Calculated properties

CoB (space group Pnma, orthorhombic), isolated Bi solute atom
functional: r²SCAN
E_sol(Bi_B): 9.38 eV
heat of solution of bismuth on the boron sublattice at the solubility limit: 9.38 eV
relaxation volume of Bi on the B site: 22.2 Å3
binding energy E_bind of the Bi–vacancy pair (Bi on the B sublattice): 3.38 eV